r2SCAN+U run on MnSc2CrO6 (P21/c), at 600 K finished: phonon frequency below which 50% of the heat is carried = 88 cm^-1, phonon frequency below which 90% of the heat is carried = 339 cm^-1
r2SCAN meta-GGA run on KNaSmNbO5 (P4/nmm, no. 129) finished: largest ω_LO among the polar modes = 845 cm^-1
r2SCAN meta-GGA run on kappa-Ga2O3 (Pna21) finished: mean vibrational wavenumber of the Ga sublattice = 239 cm^-1, mean vibrational wavenumber of the O sublattice = 486 cm^-1
r2SCAN + spin-orbit coupling run on BaAg2GeS4 (I-42m, no. 121), valence-band holes finished: Seebeck coefficient S at T = 300 K and doping concentration 1e+18 cm⁻³ = 425 μV K⁻¹, Seebeck coefficient S at T = 300 K and doping concentration 1e+19 cm⁻³ = 233 μV K⁻¹, Seebeck coefficient S at T = 300 K and doping concentration 1e+20 cm⁻³ = 80 μV K⁻¹, Seebeck coefficient S at T = 300 K and doping concentration 1e+21 cm⁻³ = 44 μV K⁻¹
r2SCAN meta-GGA run on Ta2O5 (tantala) (C2/m, no. 12), for T = 600 K finished: a-axis phonon thermal conductivity κ_ph = 3.4 W/m·K, b-direction phonon thermal conductivity k_ph = 4.5 W/m·K, κ_L along c = 8.6 W/m·K
r2SCAN meta-GGA run on beta-copper(I) tetrachloroaluminate finished: refractive index n_a (E ∥ a) = 1.746, refractive index for polarisation parallel to the b-axis = 1.711, refractive index for light polarized along the c axis = 1.747
r2SCAN meta-GGA run on LiYSiO4 (Pnma, no. 62) finished: ΔH_f = -3.25 eV atom⁻¹
HSE06 + spin-orbit coupling run on BaLa2ZnS5 (I4/mcm), electrons finished: Seebeck coefficient S at T = 600 K and doping concentration 1e+18 cm⁻³ = -506 μV K⁻¹, Seebeck coefficient S at T = 600 K and doping concentration 1e+19 cm⁻³ = -311 μV K⁻¹, Seebeck coefficient S at T = 600 K and doping concentration 1e+20 cm⁻³ = -140 μV K⁻¹, Seebeck coefficient S at T = 600 K and doping concentration 1e+21 cm⁻³ = -39 μV K⁻¹
r2SCAN + spin-orbit coupling run on CaBi2O6 (P-31m, no. 162), n-type carriers finished: Seebeck coefficient S at T = 900 K and doping concentration 1e+18 cm⁻³ = -519 μV K⁻¹, Seebeck coefficient S at T = 900 K and doping concentration 1e+19 cm⁻³ = -323 μV K⁻¹, Seebeck coefficient S at T = 900 K and doping concentration 1e+20 cm⁻³ = -146 μV K⁻¹
r2SCAN+rVV10 run on RbMgScCl6 (P-31c, no. 163), for T = 300 K finished: median heat-carrier speed in the least thermally conductive direction = 1.1 km s⁻¹, κ-weighted median phonon lifetime for transport along the least conductive direction = 3.5 ps
r2SCAN meta-GGA run on MgAl2GeN4 (I-42m, no. 121) finished: vibrational free energy F_vib at T = 50 K = 91 meV/atom, vibrational free energy F_vib at T = 100 K = 91 meV/atom, vibrational free energy F_vib at T = 200 K = 87 meV/atom, vibrational free energy F_vib at T = 298 K = 77 meV/atom, vibrational free energy F_vib at T = 600 K = 18 meV/atom, vibrational free energy F_vib at T = 1000 K = -113 meV/atom
r2SCAN+rVV10 run on Cu2InGaTe2Se2 (C2) finished: distance between the nearest copper and selenium atoms = 2.41 angstrom, distance between the nearest gallium and selenium atoms = 2.47 angstrom, distance between the nearest copper and tellurium atoms = 2.55 angstrom, distance between the nearest indium and selenium atoms = 2.63 angstrom